compound	symmetry	system	functional	remark	result	expt.
B$_2$NAs	P3m1, #156	-	GFN1-xTB (tight binding)	-	volume 9.8 Å³/atom	-
NbVN$_2$	Pmm2, #25	-	DFT (PBEsol)	doubtful: the average over energy may be far from the value at the Fermi level itself, and can even change the other way	density of states within about 0.4 eV of the Fermi level 0.190 states/eV per atom	-
2H-CuInO2	P63/mmc	Pb substituting for In, 1 in 8	PBE+U+D3(BJ)	doubtful	net spin moment of the cell 0.122 μB; largest spin moment on one atom 0.022 μB	-
LiBeIrCu	F$\bar{4}$3m, #216	Ni incorporated on the Ir sublattice, 25% Ni doping	DFT (PBEsol)	-	lattice constant a 5.492 Å; mean distance from the doped site to its 8 nearest neighbours 2.366 Å; change in volume per atom -1.456 %	-
SrZrAl2Ge2	Imm2	(010) surface, 6.4 Å film	DFT (PBE)	-	mean distance to the nearest neighbour 2.661 Å; distance between the film's outermost nuclei 4.976 Å; shortest distance between two atoms 2.430 Å	-
beta-FeB	-	-	DFT (PBE)	-	net magnetic moment 0.58 μB/atom	saturation moment per atom 0.56 μB (extrapolated to 0 K)
In2Ga3As4Sb	Cm	(010) surface, 6.3 Å film	revTPSS	-	ionization energy 4.91 eV	-
PdTe$_2$	-	(10$\bar{1}$0)-cut slab, ~11 Å thick	WC	-	computed band gap 0.00 eV	-
rutile GeO2	P42/mnm	(001) surface, 8.7 Å film	DFT (PBEsol)	-	electron affinity 6.62 eV	-
TiVSi4	P21/m	Cr substituting for V, 1 in 4	DFT (PBEsol)	-	substitution energy 0.84 eV	-
zinc-blende SiGe	F-43m	-	CHGNet 0.3.0 (machine-learned potential)	-	volume 22.1 Å³/atom	-
NbWMoS$_6$	Cm, #8	2D sheet, layer number N = 1	PBE+D3(BJ)	-	cleavage energy 0.60 J/m2	-
PtCuAl$_4$	R$\bar{3}$m, #166	-	optB88-vdW	doubtful: it includes the strain energy of another functional's geometry	formation energy -0.60 eV/atom	-
TaWSe$_4$	C2/m, #12	2D sheet, layer number N = 1	DFT-LDA	doubtful: it includes the strain energy of another functional's geometry	formation energy -0.58 eV/atom	-
MgZn$_3$Ge$_4$O$_{12}$	C2, #5	-	DFT (r2SCAN)	doubtful: it includes the strain energy of another functional's geometry	formation energy -1.90 eV/atom	-
alpha-W	-	(111)-oriented surface, 10.1 Å slab	DFT (PBE)	-	surface energy 3.54 J/m2	W (bcc, Im-3m): mean surface energy 2.8 J/m²
RbBr	Pm$\bar{3}$m, #221	(110)-oriented surface, 11.2 Å slab	DFT-LDA	-	surface energy 0.24 J/m2	-
δ-TiH2	Fm-3m	-	DFT (r2SCAN)	-	density of states within about 0.2 eV of the Fermi level 0.557 states/eV per atom; mean Fermi velocity 1.964 10⁵ m/s	-
SnGeSeTe	Pmc2$_1$, #26	2D sheet, layer number N = 1	rev-vdW-DF2	-	formation energy -0.07 eV/atom	-
SnGeO$_4$	P$\bar{4}$2$_1$m, #113	(100)-oriented surface, 9.2 Å slab	DFT (PBEsol)	-	electron affinity 6.32 eV	-
GaAl2PAs2	P3m1	(11-20) surface, 5.9 Å film	r²SCAN+D3(BJ)	-	ionization energy 5.60 eV	-
In$_4$GaP$_5$	Imm2, #44	-	PET-OMat-S (machine-learned potential)	-	bulk modulus 61 GPa	-
geikielite (MgTiO$_3$)	-	(0001)-oriented surface, 4.6 Å slab	HSEsol	-	computed band gap 5.03 eV	bulk MgTiO3 (geikielite, R-3): band gap 3.7 eV
ZnPbNP	P3m1	-	rVV10	-	density of states within about 0.2 eV of the Fermi level 0.350 states/eV per atom; mean Fermi velocity 3.535 10⁵ m/s	-
HfTiO$_4$	P2/c, #13	-	hybrid DFT (HSE06)	-	computed band gap 4.35 eV	HfTiO4 (orthorhombic, Pbcn): optical gap 3.42 eV (film, as deposited, indirect allowed transition, XPS Hf:Ti 0.48:0.52, optical absorption)
BeBr$_2$	C2/c, #15	-	PBE+D3(BJ)	-	lattice constant a 7.794 Å; lattice constant b 10.45 Å; lattice constant c 5.502 Å	-
cubic perovskite KMgF3	Pm-3m	Bi substituting for Mg, 1 in 7	DFT (r2SCAN)	-	computed widest gap near the Fermi level 4.977 eV; computed gap between filled and empty levels 0.000 eV	-
(11-20)-oriented hexagonal KSn2AsBr2 surface	P-6m2, hexagonal	6.3 Å film	SCAN	-	computed smallest direct gap 0.428 eV	-
InGaAlN$_3$	P3m1, #156	Pb incorporated on the Al sublattice (site 1 of 2), 1/6 substitution	PBEsol0	doubtful	net spin moment of the cell 0.500 μB; largest spin moment on one atom 0.108 μB	-
Sr$_2$N	R$\bar{3}$m, #166	(11$\bar{2}$0)-oriented surface, 3.8 Å slab	r²SCAN+D3(BJ)	-	surface energy 0.55 J/m2	-
Tl2VCS	P-6m2	P substituting for C, 1 in 7	DFT (PBEsol)	-	lattice constant a 3.529 Å; lattice constant c 9.268 Å; mean distance from the doped site to its 3 nearest neighbours 2.362 Å; change in volume per atom 3.107 %	-
LiPdGaCl$_6$	P$\bar{3}$1c, #163	Si incorporated on the Ga sublattice, 1/4 substitution	vdW-DF	doubtful: it includes the strain energy of another functional's geometry	substitution energy 0.19 eV	-